Simulation summary

| compound | symmetry | case | method | formation energy E_f [eV] |
|---|---|---|---|---|
| CaCuSn | Imm2 | neutral Ca vacancy, site 2a at 0 0 0, Ca-rich | r2SCAN meta-GGA | 2.58 |
| Pd2Sn | Pnma, No. 62 | neutral vacancy on the tin sublattice, μ_Sn at the Sn-rich limit | r2SCAN meta-GGA | 1.85 |
| Sr5Ir3O12 | P-62m | neutral Sr vacancy, site 3f at 0.28 0 0, Sr-rich | r2SCAN meta-GGA | 5.66 |
| Fe7Ni | Im-3m, No. 229 | neutral vacancy on the nickel sublattice, μ_Ni at the Ni-rich limit | r2SCAN meta-GGA | 2.38 |